First-principles data

Compound  Space group  Case  Theory  Remark  Result  measured
AuCuIn2  P-3m1  -  LDA  -  average volume per atom 19.3 Å³ per atom  -
wurtzite BP  P63mc  pressure: 6 GPa  GGA-PBEsol  -  a-axis length 3.147 angstrom; unit-cell parameter c 5.223 angstrom; theoretical density 3.097 g/cm3; mean nearest-neighbour (NN) spacing 1.933 angstrom; shortest B–neighbor distance in the first coordination shell 1.933 angstrom; largest B–ligand distance in the first coordination shell 1.953 angstrom  BP (cubic, F-43m) at ambient pressure: density = 2.9 g/cm³ (298 K)
hexagonal Li3P  P63/mmc  -1% biaxial strain in the (0001) plane  PBEsol+D3  without LO-TO splitting  maximum zone-center phonon frequency (no LO-TO splitting) 520 cm⁻¹  -
hexagonal CdTe  -  -  PBE+D3(BJ)  -  hole effective mass m_h* harmonically averaged over directions 0.184 m_e  CdTe (zincblende, F-43m): hole mass = 0.66 m_e (77 K)
IrCuAl2  P4/mmm  -  LDA  -  density of electronic states g(E) within roughly 0.2 eV on either side of the Fermi level 0.260 states/eV per atom; average band velocity magnitude at E_F 7.341 10⁵ m/s; Voigt–Reuss–Hill shear modulus 85.16 GPa; Hill-averaged Young's modulus 222.6 GPa; elastic stiffness coefficient c11 280.5 GPa; elastic stiffness coefficient c12 143.0 GPa  -
O3-NaScO2  R-3m  (0001) plane strained biaxially by +2%, remaining dimensions unchanged  r²SCAN  -  effective mass of electrons 1.26 m_e  -
HfSiC2  P-4m2  -  rSCAN  -  average volume per atom 13.1 Å³ per atom  -
chalcopyrite AgGaTe2  -  -  PET-OMAD-S (machine-learned potential)  -  Voigt–Reuss–Hill shear modulus 17.37 GPa; Hill-averaged Young's modulus 46.27 GPa; elastic stiffness coefficient c11 61.87 GPa; elastic stiffness coefficient c12 39.32 GPa; elastic stiffness coefficient c13 38.41 GPa; elastic stiffness coefficient c33 57.93 GPa  -